Computed values

According to rev-vdW-DF2, the Ru adatom on O/Ru(0001) at a precoverage of 11.8 O per nm² (1.02 nm² cell) has a shortest bond from adsorbate Ru to surface Ru of 2.43 angstrom.